1. La2Ag4TlCd (space group P4/mmm), +3.6% shear strain between [001] and [110]: r2SCAN density of states N(E) averaged over approximately EF ± 0.2 eV 0.639 states/eV per atom, strain energy 1.388 meV/atom, shear component of the stress tensor 0.468 GPa
2. TaSi (space group Cmmm): PW91 density of states N(E) averaged over approximately EF ± 0.2 eV 0.414 states/eV per atom, mean Fermi speed 8.278 10⁵ m/s
3. ordered Ge0.5Si2Sn0.5C2 (space group P3m1): WC density of states N(E) averaged over approximately EF ± 0.2 eV 0.132 states/eV per atom
4. TiCu (space group P6_3/mmc): r2SCAN density of states N(E) averaged over approximately EF ± 0.2 eV 1.056 states/eV per atom, mean Fermi speed 3.067 10⁵ m/s